Calculated properties

In4AlGaF12 (space group C2/m)
functional: r2SCAN meta-GGA
crystallographic density D$_{x}$: 5.113 g/cm^3
average distance from each atom to its closest neighbor: 1.907 angstrom
unit-cell parameter a: 9.893 angstrom
unit-cell parameter b: 7.199 angstrom
c-axis lattice parameter: 7.921 angstrom
lattice angle β of the conventional cell: 115.5 °

Ge1 O8 V3 (space group Immm)
functional: r2SCAN meta-GGA
crystallographic density D$_{x}$: 5.037 g/cm^3
average distance from each atom to its closest neighbor: 1.886 angstrom
unit-cell parameter a: 5.927 angstrom
unit-cell parameter b: 6.260 angstrom
c-axis lattice parameter: 6.280 angstrom
mean separation ⟨d⟩ between germanium and its 6 closest neighbors: 1.896 angstrom

intermetallic La$_{4}$RhAg$_{3}$ (space group Pmm2)
functional: DFT (PBEsol)
crystallographic density D$_{x}$: 7.771 g/cm^3
average distance from each atom to its closest neighbor: 2.932 angstrom
average nearest-neighbor distance for lanthanum atoms: 2.978 angstrom

LaY3Te4O4 (space group C2)
functional: r2SCAN meta-GGA
crystallographic density D$_{x}$: 6.295 g/cm^3
average distance from each atom to its closest neighbor: 2.473 angstrom
unit-cell parameter a: 6.192 angstrom
unit-cell parameter b: 13.52 angstrom
c-axis lattice parameter: 6.177 angstrom
lattice angle β of the conventional cell: 90.39 °